Crystal; Symmetry; Functional; Result
Fe(SeO4)F; P-1; r²SCAN+U; "mean on site force constant (Fe) 264 N/m; mean on site force constant (Se) 917 N/m; mean on site force constant (O) 271 N/m; mean on site force constant (F) 124 N/m"
ErPdTl; P-62m; r²SCAN; "mean on site force constant (Er) 76 N/m; mean on site force constant (Pd) 80 N/m; mean on site force constant (Tl) 101 N/m"
Ca2BiNbO6; Cmc21; r²SCAN; "mean on site force constant (Ca) 122 N/m; mean on site force constant (Bi) 231 N/m; mean on site force constant (Nb) 755 N/m; mean on site force constant (O) 189 N/m"
Ag2Ga2Te3S; C2; r²SCAN+rVV10; "mean on site force constant (Ag) 51 N/m; mean on site force constant (Ga) 135 N/m; mean on site force constant (Te) 122 N/m; mean on site force constant (S) 132 N/m"